| Formula | System | Theory | Remark | EB of occupied level 7 (numbered from the HOMO, degenerate levels grouped) [eV] | EB of occupied level 8 (numbered from the HOMO, degenerate levels grouped) [eV] | EB of occupied level 9 (numbered from the HOMO, degenerate levels grouped) [eV] | EB of occupied level 10 (numbered from the HOMO, degenerate levels grouped) [eV] | EB of occupied level 11 (numbered from the HOMO, degenerate levels grouped) [eV] | EB of occupied level 12 (numbered from the HOMO, degenerate levels grouped) [eV] |
|---|---|---|---|---|---|---|---|---|---|
| gaseous Ti(MeCp)Cl3 | name: trichloro(methylcyclopentadienyl)titanium | G0W0@ωB97X-D3(BJ)//ωB97X-D3(BJ) | not checked against measurements | 13.4 | 13.8 | 14.2 | 14.4 | 14.7 | 15.3 |
| gaseous Rh(OH)2 | name: dihydroxorhodium | G0W0@ωB97X-D3(BJ)//ωB97X-D3(BJ) | not checked against measurements | 11.8 | 12.0 | 12.5 | 13.0 | 13.5 | 14.0 |